Simulation summary

formula	case	functional	remark	result
the gas-phase reaction SnH3(nPr) → SnH2 + C3H8	-	PBE0-D3(BJ)	not checked against measurements	reaction enthalpy at 298 K 58.3 kJ mol⁻¹; reaction entropy change at 298 K, 1 bar 144 J/(mol K)
InGaZnO₄ in a low-density amorphous state at 5.53 g/cm³	O atom (bonded to 2 In, 1 Ga and 1 Zn at 1.88 to 2.41 Å), defect-free, melt-quenched sample 3	r2SCAN with semicore states	such values missed their lab check; a learned potential made the glass	C_Q(¹⁷O) 2.90 MHz
amorphous indium gallium zinc oxide with an atomic ratio of In:Ga:Zn = 3:1:2	O atom (bonded to 3 In and 1 Zn; 2.57 Å from the defect) at interstitial H (charge +1; as a hydroxyl; nearest metals In at 2.6 Å, In at 2.6 Å, In at 2.7 Å, Ga at 2.8 Å and Ga at 2.9 Å)	HSE06 on r2SCAN geometries	such values missed their lab check; a learned potential made the glass; the sign means little, as η is near 1	C_Q(¹⁷O) 2.79 MHz
anatase TiO2 with 1 Bi for Ti and 1 interstitial H in 8 formula units	lowest arrangement found, stress-free, space group P1	DFT (PBEsol)	not checked against measurements	lowest zone-center optical phonon frequency of the 25-atom cell without LO-TO splitting 56 cm-1; highest long-wavelength optical phonon frequency (25-atom cell, no longitudinal-transverse splitting) 3307 cm-1